DFT results

Calculations on the short-circuited TiN(111)/Pca2_1-Hf$_{0.5}$Zr$_{0.5}$O$_2$(001)/TiN(111) heterostructure with each electrode terminated by its Ti plane (8 cation planes thick, ordered alloy, rock-salt TiN strained to fit the film, abrupt single-domain model, polarization counted from cubic fluorite, with Ta in place of all the outermost cations and 1/2 O added for each outermost cation at its top interface, polarized toward the top interface, planes counted from the interface that the polarization points away from) with r²SCAN+rVV10 (remark: not checked against measurements) yield a mean cation Bader charge in cation plane 7 of 2.66 e and a mean cation Bader charge in cation plane 8 of 2.05 e.